Simulation summary

Compound & Space group & Case & Method & Remark & Result \\
\hline
La$_2$O$_6$S & C2/c, no. 15 & (20-1) surface, against: GaN & band alignment (HSE06, as a correction to r²SCAN) & about 0.7 eV less on a face of like energy & barrier for electrons from GaN by HSE06 2.78 eV \\
AlNa$_2$O$_2$Sc$_5$Sn$_2$ & I4/mmm, no. 139 & - & r2SCAN & - & density 3.78 g/cm³; energy above competing phases 87 meV/atom; cohesive energy 4.55 eV/atom; states at Fermi level 0.12 per eV per atom \\